Simulation summary

LDA gives Mg4CI4 (space group #139) an electron effective mass of 0.09 mₑ.